We ran DFT (PBE) on Ba₃Zn₃AsPTeO₁₄ [P3] and found that its E_form is -2.04 eV/atom.
We ran DFT (PBEsol) on CoNiSi4 [P4/mmm] and found that its E_form is -0.54 eV/atom.
We ran DFT (PBEsol) on a 2D form of In₈Te₄SeS₃ and found that its E_form is -0.35 eV/atom.
We ran MACE-MPA-0 (machine-learned potential) on MgZn₅GaAl₃O₁₂ [Cm] and found that its E_form is -2.20 eV/atom.
We ran SevenNet-l3i5 (machine-learned potential) on IrSnO4 [Cmmm] and found that its E_form is -1.15 eV/atom.
We ran PET-OMat-S (machine-learned potential) on a sheet of WSSe [R3m] (1 layer) (remark: doubtful: it includes the strain energy of another functional's geometry) and found that its E_form is -0.69 eV/atom.
When AuCu3Sn4 [P-3m1] is calculated with MACE-MPA-0 (machine-learned potential), the E_form is -0.07 eV/atom.
When NbMoB₄ [Immm] is calculated with rSCAN (remark: doubtful: it includes the strain energy of another functional's geometry), the E_form is -0.50 eV/atom.
We ran r2SCAN meta-GGA on MgCdPb₂O₄ [I4mm] (remark: doubtful: it includes the strain energy of another functional's geometry) and found that its E_form is -1.45 eV/atom.
We ran DFT (PBEsol) on CuAu₂ [C2/c] and found that its E_form is -0.01 eV/atom.
When Cs2Pb2IBr5 [I4/mmm] is calculated with r2SCAN meta-GGA, the E_form is -1.54 eV/atom.
When Al₄As₃P [Pm] is calculated with DFT-LDA, the E_form is -0.25 eV/atom.
We ran PET-OMAD-S (machine-learned potential) on Pt₂InAs [Pmn2₁] and found that its E_form is -0.38 eV/atom.
We ran PBE+D3(BJ) on a sheet of Sn5S9Se [Cm] (1 layer) and found that its E_form is -0.43 eV/atom.
In the lab, Al2Cu (I4/mcm) shows a formation enthalpy of -9.75 kcal/mol (298 K). We ran PET-OMAD-S (machine-learned potential) on theta-Al₂Cu and found that its E_form is -0.17 eV/atom.
We ran DFT (PBE) on InGaS3 [R3c] and found that its E_form is -0.50 eV/atom.
When K₂NaAlP₂ [Ibam] is calculated with PET-OMat-S (machine-learned potential), the E_form is -0.56 eV/atom.
We ran DFT (PBEsol) on CoNiSi₂ [P2₁] and found that its E_form is -0.64 eV/atom.
When a 2D form of hexagonal gallium(II) telluride (1 layer) is calculated with DFT-LDA, the E_form is -0.26 eV/atom.
We ran MACE-MPA-0 (machine-learned potential) on TaNbAl6 [C2/m] and found that its E_form is -0.39 eV/atom.
We ran r2SCAN meta-GGA on PtCdSb₃ [I4mm] (remark: doubtful: it includes the strain energy of another functional's geometry) and found that its E_form is 0.11 eV/atom.
When AuCu3-type LaPd₃ is calculated with SevenNet-0 (machine-learned potential), the E_form is -0.79 eV/atom.
We ran rSCAN on Al₂NP [R3m] (remark: doubtful: it includes the strain energy of another functional's geometry) and found that its E_form is -0.85 eV/atom.
We ran PET-MAD-S 1.6 (machine-learned potential) on YScGaAl3N6 [C2] and found that its E_form is -1.36 eV/atom.